Ni₂Al₃ [P3̄m1, trigonal], vanadium dopant on an aluminum site, most stable of the symmetry-inequivalent sites by r2SCAN (remark: not checked against measurements) => solution energy of V relative to bulk V and bulk Al 1.58 eV
excess Ti atom in non-crystalline HfO₂, net charge 0, mean of per-cell minimum-energy sites by PBEsol on r²SCAN geometries (remark: not checked against measurements; a learned potential made the glass; an electronic state is unsure; the glass settled further in some cells; this method may prefer other sites) => dissolution energy relative to bulk Ti 0.47 eV, E_sol vs. isolated Ti atom -5.36 eV
hafnium nitride (HfN) [Fm3̄m, cubic], I bound to the N vacancy, I adjacent to 6 Hf and 12 N, including the cost of creating the vacancy, HI as I source with H₂ as by-product, elemental reservoir for the removed N by PBEsol on rescaled r²SCAN geometries (remark: not checked against measurements; the small cell strains the trapped impurity, raising its energy) => energy of solution ΔE_sol (ZPE not included) 11.19 eV, heat of solution with the ZPE correction calculated in r2SCAN 11.22 eV
excess La atom in non-crystalline La₂Si₂O₇, charge state +3, EF at midgap, averaged over the lowest-energy site of each cell by DD-PBE0 on r²SCAN geometries (remark: not checked against measurements; a learned potential made the glass) => E_sol vs. isolated La atom -9.14 eV
Ta₂AlC [P6₃/mmc, hexagonal], lithium dopant on an aluminum site by r2SCAN (remark: not checked against measurements) => solution energy of Li relative to bulk Li and bulk Al 1.19 eV
purple plague (AuAl₂) [Fm3̄m, cubic], tungsten dopant on an aluminum site, chemical potentials bounded by the elemental phases or spontaneous vacancy formation, competing compounds not considered by r2SCAN (remark: not checked against measurements) => heat of solution of bulk tungsten at the Au-rich limit 2.58 eV, heat of solution of bulk tungsten at the Al-rich limit 3.30 eV
ditungsten carbide (W₂C) [P3̄1m, trigonal], antimony dopant on a tungsten site by optB86b-vdW on r²SCAN geometries (remark: not checked against measurements) => solution energy of Sb relative to bulk Sb and bulk W 4.39 eV
Pd2Si [P-62m], C trapped at a vacancy of Pd, the lowest of the inequivalent Pd sites, C next to 2 Si and 2 Pd, including the vacancy's formation, C taken from diamond, removed Pd referred to the pure element by r²SCAN+rVV10 on rescaled r²SCAN geometries (remark: not checked against measurements) => energy of solution ΔE_sol (ZPE not included) 3.99 eV
excess Ga atom in non-crystalline Ta₂O₅, charge state +1, EF at midgap, averaged over the lowest-energy site of each cell by HSE06 on r²SCAN geometries (remark: not checked against measurements; a learned potential made the glass) => E_sol vs. isolated Ga atom -3.25 eV
excess Pd atom in non-crystalline Ti₄₂Si₈N₅₀, starting positions at the largest voids, after relaxation, mean over sites by RPBE on r²SCAN geometries (remark: not checked against measurements; a learned potential made the glass; an estimate, as the glass settled further at some sites; the glass settled further at some sites) => dissolution energy relative to bulk Pd 0.10 eV
tungsten mononitride (WN) [Pm3̄m, cubic], oxygen interstitial defect, most stable site, O replaces N and kicks it off its lattice site, O bonded to 4 W, displaced N off-lattice, O referenced to O₂ gas by PBEsol on rescaled r²SCAN geometries (remark: not checked against measurements; the lowest interstitial has a host atom off its site, which may take a high barrier to reach; in the undisturbed crystal it would dissolve less, bind to vacancies much more strongly and perhaps move faster) => energy of solution ΔE_sol (ZPE not included) -1.92 eV, heat of solution with the ZPE correction calculated in r2SCAN -1.89 eV
Co-atom interstitial in amorphous SiCN:H film material with hydrogen concentration of 21 at.%, charge state +1, EF at midgap, averaged over the lowest-energy site of each cell by PBEsol on r²SCAN geometries (remark: not checked against measurements; the glass is a bond-switching model; the guest binds to a flaw of the glass in some cells; the glass settled further in some cells; this method may prefer other sites) => dissolution energy relative to bulk Co 1.13 eV, E_sol vs. isolated Co atom -4.69 eV
NiSi2 [Fm-3m], Ti on Si's site by r2SCAN (remark: not checked against measurements) => solution energy of Ti relative to bulk Ti and bulk Si -0.66 eV
rhodium silicide (RhSi) [Pnma, orthorhombic], copper dopant on a silicon site, chemical potentials bounded by the elemental phases or spontaneous vacancy formation, competing compounds not considered by r2SCAN (remark: not checked against measurements) => heat of solution of bulk copper at the Rh-rich limit 0.81 eV, heat of solution of bulk copper at the Si-rich limit 2.50 eV
TaSi2 [P6222], P trapped at a vacancy of Ta, P next to 7 Si and 2 Ta, including the vacancy's formation, P taken from P2 gas, removed Ta referred to the pure element by r2SCAN (remark: not checked against measurements) => energy of solution ΔE_sol (ZPE not included) 3.69 eV, E_sol (with ZPE) 3.71 eV
niobium nitride (NbN) [P6̄m2, hexagonal], rhodium dopant on a niobium site, chemical potentials bounded by the elemental phases or spontaneous vacancy formation, competing compounds not considered by optB86b-vdW on r²SCAN geometries (remark: not checked against measurements) => heat of solution of bulk rhodium at the Nb-rich limit 3.72 eV, heat of solution of bulk rhodium at the N-rich limit 1.05 eV
TaC [Fm-3m], interstitial Mg by RPBE on r²SCAN geometries (remark: not checked against measurements) => dissolution energy of Mg, referenced to bulk Mg 9.73 eV
Ta₄N₃ [I4/mmm, tetragonal], tin interstitial defect, vacancy-ordered rock-salt structure by r2SCAN (remark: not checked against measurements; the ideal crystal is unstable in this method) => dissolution energy of Sn, referenced to bulk Sn 8.70 eV
excess Ge atom in non-crystalline Ti₃₇Al₂₇C₃₆, starting positions at the largest voids, after relaxation, mean over sites by RPBE on r²SCAN geometries (remark: not checked against measurements; a learned potential made the glass; an estimate, as the glass settled further at some sites) => dissolution energy relative to bulk Ge 0.60 eV
hafnium carbide (HfC) [Fm3̄m, cubic], rhodium interstitial defect by r2SCAN (remark: not checked against measurements; it pushes an atom of C off its site) => dissolution energy of Rh, referenced to bulk Rh 7.43 eV
iridium monosilicide (IrSi) [Pnma, orthorhombic], chlorine interstitial defect, ground-state site, Cl source gas: Cl₂ by PBEsol on rescaled r²SCAN geometries (remark: not checked against measurements; the small cell strains the interstitial, raising its energy) => energy of solution ΔE_sol (ZPE not included) 4.58 eV, heat of solution with the ZPE correction calculated in r2SCAN 4.62 eV
nickel monosilicide (NiSi) [Pnma, orthorhombic], antimony dopant on a silicon site by optB86b-vdW on r²SCAN geometries (remark: not checked against measurements) => solution energy of Sb relative to bulk Sb and bulk Si 1.59 eV
amorphous hydrogenated silicon-rich nitride (SiN:H) with 13 atomic percent hydrogen (simulation cell Si₅₂N₅₆H₁₆), one Ar atom, most favorable site in one cell, center to nearest glass atom 2.11 Å before insertion, shortest contact after insertion 2.38 Å for Ar–H by rev-vdW-DF2 on r²SCAN+rVV10 geometries (remark: not checked against measurements; the glass is a bond-switching model) => binding energy of the dissolved species in the host (free gas as zero, negative if bound) 0.41 eV
platinum (Pt) [Fm3̄m, cubic], phosphorus interstitial defect, lowest-energy site, P coordinated by 6 Pt, relative to gas-phase P2 by r²SCAN+rVV10 on rescaled r²SCAN geometries (remark: not checked against measurements; run without spin, though r2SCAN would give the crystal moments) => energy of solution ΔE_sol (ZPE not included) -0.50 eV, heat of solution with the ZPE correction calculated in r2SCAN -0.44 eV